{"formula": "4H-carborundum", "case": "interstitial O complexed with interstitial F (O_i–F_i), 4H polytype, charge -1, on the C site with 4 Si at 1.88 to 1.90 Å, atom: O with 1 C at 1.43 Å and 2 Si at 1.63 to 1.91 Å, part of the defect", "xc": "r2SCAN ΔSCF", "remark": "such values missed their lab check", "core-level O 1s binding-energy shift (relative to O on C's site at charge +2) [eV]": -2.69, "initial-state part of the O 1s shift (relative to O on C's site at charge +2) [eV]": -3.49, "final-state (screening) part of the O 1s shift (relative to O on C's site at charge +2) [eV]": 0.80}